Computed values

At the LDA level, the point defect Sn_Cl[0] in rubidium tin trichloride (R-3) (cell size N_atoms = 30) shows a total spin magnetic moment of the cell of 1 Bohr magnetons and a largest on-site spin moment of 0.654 Bohr magnetons. According to r2SCAN-L, Ti2RhPtCuAgAl2 (I-4) (remark: doubtful: it includes the strain energy of another functional's geometry) has an excess enthalpy over a mechanical mixture of P-4m2 Ti2RhPtCu2Al2 and P-4m2 Ti2RhPtAg2Al2 of 2.207 meV per atom. At the PBEsol level, MgLaPd4In2 intermetallic (R-3m) shows a N(E) within ~0.2 eV of EF of 0.472 states/eV per atom. At the r2SCAN level, PbSeSnTe (C2) shows a ρ_calc of 6.936 g cm⁻³, a mean NN distance of 2.961 Å, a length of lattice vector a of 8.883 Å, a unit-cell parameter b of 9.128 Å, a lattice parameter c of 7.690 Å and a β (conventional cell) of 125.1 degrees. According to r2SCAN+rVV10, a sheet of manganese platinum oxide MnPt3O8 (R-3m) (1-layer) (remark: not the ground state) has a mean NN distance of 1.963 Å, a height difference Δz between the highest and lowest atoms of 1.952 Å and a length of lattice vector a of 6.087 Å. At the PBEsol level, Ga3InMg2O12Zn4 (Pm) shows an effective mass of electrons of 0.20 m_e. According to HSE06+D3(BJ), the molybdenum tungsten telluride Mo3WTe8 (Pm) has a volume of 23 A^3/atom. At the N12-SX level, the (100) surface of KPbF2Br (Cmcm) (8.9 Å film) (remark: doubtful: it includes the strain energy of another functional's geometry) shows a surface energy of 0.3 J/m2. According to PBEsol, the (110) surface of BaZn (Pm-3m) (16.9 Å film) has a vacuum work function of 2.5 eV. At the PET-OMAD-S (machine-learned potential) level, the point defect Al_Ag[0] (next to 6 Ag, 1 Al and 7 Mg) in Mg3Ag4Al intermetallic (R-3m) (32-site supercell, all Δμ = 0 relative to the elemental phases) shows a formation energy E_f of 0.7 eV. At the HSE06 level, Cr substituting for Mg in spinel MgV2O4 (Fd-3m) (1 in 4) (remark: not the ground state; doubtful: it includes the strain energy of another functional's geometry) shows a substitution energy of 2.6 eV. At the r2SCAN+SOC level, Ge2Si2Ti5W (Cmmm) shows a N(E) within ~0.2 eV of EF of 0.716 states/eV per atom.